Simulation summary

InN (P-6m2, No. 187) by GFN1-xTB (tight binding) -> E − E_WZ 385.5 meV atom⁻¹
rock-salt GaN (Fm-3m, No. 225) by GGA-PBE -> E − E_WZ 479.3 meV atom⁻¹
wurtzite CdSe (P63mc), started as Cmc21 by GGA-PBEsol -> E − E_WZ 0.00 meV atom⁻¹
AlN (Fm-3m) by GGA-PBEsol -> E − E_WZ 110.9 meV atom⁻¹
6H-ZnS (P63mc), started as P63mc (form 2) by r2SCAN meta-GGA (remark: doubtful: it includes the strain energy of another functional's geometry) -> E − E_WZ -1.47 meV atom⁻¹
rock-salt CdS (Fm-3m, No. 225) by LDA (VWN) (remark: doubtful: it includes the strain energy of another functional's geometry) -> E − E_WZ 71.62 meV atom⁻¹
AlSb (Pa-3) by rSCAN (remark: doubtful: it includes the strain energy of another functional's geometry) -> E − E_WZ 133.1 meV atom⁻¹
rock-salt ZnO (Fm-3m, No. 225) by PBE+D3(BJ) -> E − E_WZ 102.7 meV atom⁻¹
BN (F-43m) by GGA-PBEsol (remark: doubtful: it includes the strain energy of another functional's geometry) -> E − E_WZ -17.09 meV atom⁻¹
MgO (P42/mnm, No. 136) by rigid-ion Morse (force field) -> E − E_WZ 31.03 meV atom⁻¹
rock-salt InSb (Fm-3m) by PET-OMat-S (machine-learned potential) -> E − E_WZ 148.6 meV atom⁻¹
rock-salt ZnTe (Fm-3m) by r2SCAN+D3(BJ) (remark: doubtful: it includes the strain energy of another functional's geometry) -> E − E_WZ 305.2 meV atom⁻¹
NiAs-type AlAs (P63/mmc, No. 194) by GFN1-xTB (tight binding) (remark: doubtful: it relaxed to a cell whose proportions differ from the given one's by over 8%) -> E − E_WZ -42.37 meV atom⁻¹
hexagonal WN (P-6m2, No. 187) by WC (remark: doubtful: it includes the strain energy of another functional's geometry) -> E − E_WZ -55.62 meV atom⁻¹
cinnabar-type CdTe (P3121) by DFT-LDA (remark: doubtful: it includes the strain energy of another functional's geometry) -> E − E_WZ 78.27 meV atom⁻¹
GaSb (Immm, No. 71) by PW91 (remark: doubtful: it includes the strain energy of another functional's geometry) -> E − E_WZ 193.1 meV atom⁻¹
cubic GaP by GFN1-xTB (tight binding) -> E − E_WZ -8.07 meV atom⁻¹
NiAs-type MgTe (P63/mmc) by GGA-PBE -> E − E_WZ 48.51 meV atom⁻¹
zinc-blende SiGe (F-43m) by DFT-LDA -> E − E_WZ -11.93 meV atom⁻¹
zinc-blende BP (F-43m) by GFN1-xTB (tight binding) -> E − E_WZ -18.72 meV atom⁻¹
zinc-blende AlP by GFN1-xTB (tight binding) -> E − E_WZ -4.44 meV atom⁻¹